Computed values

Compound; Space group; System; Functional; Remark; Isotropic HFCC of ²⁹Si [MHz]; Anisotropic ²⁹Si hyperfine constant b (A∥ = a + 2b) [MHz]
diamond cubic Si; Fd3̄m; zirconium interstitial, charge +1, spin 3/2, about Td symmetry, nucleus: Si with 4 Si at 2.34 to 2.47 Å and 1 Zr at 2.81 Å, 2.81 Å from the atom with the most spin, mean of 6 alike; PBEsol on HSE06 geometries; the isotropic part lacks core polarization; -0.63; -3.30